Simulation summary

zinc-blende GaSb (F-43m), interstitial Mn; r2SCAN+rVV10 (remark: this charge state isn't settled); r_min(Mn–Ga), charge state q = +2 2.66 Å; r_min(Mn–Ga), charge state q = +1 2.59 Å